Computed values

r²SCAN gives the (11-20) surface of SrCu2Sn (space group R-3m) (8.9 Å film) a DOS near EF (about ±0.2 eV) of 0.317 states/eV per atom. HSE06 predicts that Hf2 Mo1 Zn2 (space group Cmmm) has a DOS near EF (about ±0.2 eV) of 0.551 states/eV per atom. HSE06 gives the Ag1 Cu6(11-20) surface (space group R-3) (slab thickness = 3.4 Å) a DOS near EF (about ±0.2 eV) of 0.214 states/eV per atom. HSE06 gives the C5 Hf4 Ti1(100) surface (space group I4/m) (slab thickness = 3.6 Å) (remark: doubtful) a DOS near EF (about ±0.2 eV) of 0.066 states/eV per atom.